clean α-Al2O3(0001), surface Al atom (bonded to 3 O, and to N of the adsorbate; 0.4 Å above the adsorbate-free surface's top heavy atom) beside intact adsorbed trisilylamine, surface coverage 0.73 nm⁻²; HSE06 ΔSCF on r2SCAN+rVV10 geometries (remark: its lab check passed, but had no case like this; at best metastable, as a reacted form is lower); Al 2p3/2 core-level shift with respect to the substrate line 0.03 eV